Computed values

compound, space group, case, functional, volume [Å³/atom]
InGa5P3As3, Pm, -4.5% uniaxial strain along [100], DFT (PBEsol), 22